DD-r2SCANH run on boron subphosphide (space group R-3m, #166), using the r²SCAN-relaxed structure finished: computed electronic band gap = 3.38 eV [experiment: band gap = 3.3 eV (300 K, indirect)]
r2SCAN0 run on 2H-SnS2 (space group P-3m1) finished: cell parameter a = 3.651 Å, c-axis length = 6.299 Å [experiment: a = 3.64, c = 5.87 Å (trigonal)]
r2SCAN0 run on red bronze Mo3KO9 (space group C2/m, #12), DFT+U geometry obtained with the r2SCAN functional finished: computed Eg^dir = 1.83 eV
BLYP run on farringtonite trimagnesium phosphate (space group P21/c, #14) finished: formation energy from the elements = -2.72 eV/atom [experiment: formation enthalpy = -3780.7 kJ/mol, or -3.0142 eV/atom (298 K)]